Simulation summary

We ran DFT-PBE on InGaAsSb (P3m1) (+1% biaxial strain in the (0001) plane, other dimensions held) and found that its mean nearest-neighbor separation is 2.673 Å, its shortest center-to-vertex distance in the Sb coordination polyhedron is 2.709 Å and its longest Sb bond length in the first coordination shell is 2.796 Å.
When tetragonal Mg$_{2}$Co$_{3}$Ni$_{3}$C$_{2}$ (P$\bar{4}$m2) (+3% biaxial strain in the (001) plane, other dimensions held) is calculated with DFT (LDA), the mean nearest-neighbor separation is 2.041 Å, the shortest center-to-vertex distance in the Ni coordination polyhedron is 1.868 Å and the longest Ni bond length in the first coordination shell is 1.910 Å.